Computed values

With r2SCAN+rVV10, we obtain for Ba3Te2S in Immm a conduction-band effective mass of 0.43 m_0.

Calculations on Nd2NI3 in C2/m with r2SCAN+rVV10 yield a conduction-band effective mass of 1.20 m_0.

Calculations on orthorhombic BiClF2 in Cmcm, orthorhombic with r2SCAN+rVV10 yield a conduction-band effective mass of 0.57 m_0.

Calculations on triclinic HgAgBaF6 in P1, triclinic with r²SCAN yield a conduction-band effective mass of 28.00 m_0.

With r2SCAN+rVV10, we obtain for triclinic C10H10BrNO3S in P-1, triclinic a conduction-band effective mass of 7.90 m_0.

With r2SCAN+rVV10, we obtain for C16H11BrCl2O2 in P-1 a conduction-band effective mass of 5.50 m_0.

With r²SCAN, we obtain for monoclinic GdOHS in P2_1/m, monoclinic a conduction-band effective mass of 2.30 m_0.

Calculations on triclinic V4O5F7 in P1, triclinic with r2SCAN+U yield a conduction-band effective mass of 1.90 m_0.

Calculations on KPrF4 in Pnma with r²SCAN yield a conduction-band effective mass of 1.60 m_0.

With r²SCAN, we obtain for trigonal Na3TlTe2O6 in P-3, trigonal a conduction-band effective mass of 1.10 m_0.

With r²SCAN, we obtain for rhombohedral ThZnN2 in R-3m, rhombohedral a conduction-band effective mass of 0.87 m_0.

Calculations on FrGd2CuS4 in Cmcm with r2SCAN+rVV10 yield a conduction-band effective mass of 0.74 m_0.

With r²SCAN, we obtain for monoclinic Ga2Au2SeS3 in C2, monoclinic a conduction-band effective mass of 0.24 m_0.

Calculations on monoclinic C4H2OS4 in P2_1/c, monoclinic with r2SCAN+rVV10 yield a conduction-band effective mass of 7.40 m_0.

Calculations on triclinic C4H7N7O4 in P-1, triclinic with r2SCAN+rVV10 yield a conduction-band effective mass of 7.50 m_0.

With r2SCAN+rVV10, we obtain for triclinic C22H10O4 in P-1, triclinic a conduction-band effective mass of 1.90 m_0.